First-principles data

We ran rMS-RPBEl on zincblende GaN (F-43m) (-3% (110) biaxial strain) and found that its E_strain is 29.07 meV/atom and its average in-plane stress (tensile positive) is -13.23 GPa.
When MgO (P3m1) (under +2.4% shear between [1-100] and [11-20]) is calculated with DFT (PBEsol), the E_strain is 0.929 meV/atom and the shear stress τ is 1.039 GPa.
We ran GFN1-xTB (tight binding) on MoTiSSe3 (P3m1) (-0.8% (0001) biaxial strain) (remark: doubtful: it relaxed to a cell whose proportions differ from the given one's by over 8%) and found that its E_strain is 1.031 meV/atom and its average in-plane stress (tensile positive) is -1.224 GPa.
We ran DFT (PBEsol) on ZnCdMg4O6 (P-3m1) (uniaxial ε_[0001] = -2.4%, ε_⊥ = 0) and found that its E_strain is 6.101 meV/atom and its applied uniaxial stress (σ > 0 for tension) is -7.834 GPa.
When ordered MgS0.5Se0.5 (R-3m) (-1% (0001) biaxial strain) is calculated with r2SCAN meta-GGA, the E_strain is 2.046 meV/atom and the average in-plane stress (tensile positive) is -1.705 GPa.
We ran MACE-MPA-0+D3(BJ) (machine-learned potential) on Al2ScYN4 (C2/m) (ε_biax = +2.4% in the (010) plane, all other strains zero) and found that its E_strain is 18.01 meV/atom and its average in-plane stress (tensile positive) is 10.56 GPa.
We ran r2SCAN+rVV10 on TiS3 (Cmcm) (+1.5% biaxial strain in the (010) plane) and found that its E_strain is 4.077 meV/atom and its average in-plane stress (tensile positive) is 2.244 GPa.
When L10 AuCu (P4/mmm) (-2% uniaxial strain along [100]) is calculated with DFT (PBEsol) (remark: doubtful), the E_strain is 2.949 meV/atom.
We ran N12 on ordered ZnS0.25Se0.25Te0.5 (Cm) (ε_[010] = -3%, uniaxial) and found that its E_strain is 5.642 meV/atom and its applied uniaxial stress (σ > 0 for tension) is -2.353 GPa.
When HfTe (I41md) (+4.5% shear strain between [110] and [001]) is calculated with TM, the E_strain is 7.621 meV/atom and the shear stress τ is 2.478 GPa.
When ordered SnSe0.75Te0.25 (R-3m) (ε_biax = +1.5% in the (0001) plane, all other strains zero) is calculated with r2SCAN meta-GGA, the E_strain is 4.458 meV/atom and the average in-plane stress (tensile positive) is 1.623 GPa.
We ran r2SCAN meta-GGA on BiScBa2O6 (R-3) (+1% (0001) biaxial strain) (remark: doubtful) and found that its E_strain is 2.225 meV/atom and its average in-plane stress (tensile positive) is 2.697 GPa.
When Au2Ti (I4/mmm) (ε_[100] = +0.8%, uniaxial) is calculated with MACE-MPA-0 (machine-learned potential), the E_strain is 0.296 meV/atom and the applied uniaxial stress (σ > 0 for tension) is 0.677 GPa.
We ran r2SCAN+SOC on Hg2Zn3CdS5Se (Cm) (+3.6% (001) biaxial strain) and found that its E_strain is 20.40 meV/atom and its average in-plane stress (tensile positive) is 3.881 GPa.
When MgTe (Fm-3m) (+4.5% (111) biaxial strain) is calculated with r2SCAN meta-GGA, the E_strain is 32.63 meV/atom and the average in-plane stress (tensile positive) is 4.140 GPa.
When ordered Sn0.125Ge0.75Si0.125 (I-4) (+3% (001) biaxial strain) is calculated with SevenNet-0 (machine-learned potential), the E_strain is 7.181 meV/atom and the average in-plane stress (tensile positive) is 1.556 GPa.
When Cs2BaCd2Se4 (C2/m) (+1.2% uniaxial strain along [100]) is calculated with PET-OMAD-S (machine-learned potential), the E_strain is 0.585 meV/atom and the applied uniaxial stress (σ > 0 for tension) is 0.460 GPa.
We ran r2SCAN meta-GGA on MgSiO3 (Ibam) (under +1.12% shear between [001] and [010]) and found that its E_strain is 0.270 meV/atom and its shear stress τ is 0.553 GPa.
When ScCeSi (I4/mmm) (ε_biax = -3% in the (001) plane, all other strains zero) is calculated with SevenNet-0 (machine-learned potential), the E_strain is 19.68 meV/atom and the average in-plane stress (tensile positive) is -4.682 GPa.
When ordered Sr0.5Ca0.5Sc2O4 (F-43m) (+2.25% (110) biaxial strain) is calculated with DFT (PBEsol), the E_strain is 9.575 meV/atom and the average in-plane stress (tensile positive) is 5.048 GPa.
When Rb2HOBr (P21/m) (ε_[001] = +1%, uniaxial) is calculated with DFT (PBEsol), the E_strain is 0.184 meV/atom and the applied uniaxial stress (σ > 0 for tension) is 0.231 GPa.
When BaAl2O4 (P6322) (+1.5% uniaxial strain along [1-100]) is calculated with r2SCAN+rVV10, the E_strain is 1.139 meV/atom and the applied uniaxial stress (σ > 0 for tension) is 1.647 GPa.
We ran PET-OMAD-S (machine-learned potential) on Ta2Si (I4/mcm) (+1.5% (001) biaxial strain) and found that its E_strain is 6.444 meV/atom and its average in-plane stress (tensile positive) is 4.329 GPa.
We ran DFT (PBEsol) on Mg3ZnO4 (R-3m) (-1% uniaxial strain along [0001]) and found that its E_strain is 1.019 meV/atom and its applied uniaxial stress (σ > 0 for tension) is -3.017 GPa.